| Formula | Symmetry | Method | Remark | ΔE_mix vs. P-1 RaI₄ and P-1 RaBr₄ [meV/atom] |
|---|---|---|---|---|
| ordered RaI₀.₅Br₃.₅ | #1 | GGA-PBEsol | doubtful: the cell and its end members may not have kept one structure | -26.57 |
| Br₂I₂Ra | #1 | MS2 | doubtful: it includes the strain energy of another functional's geometry | -10.04 |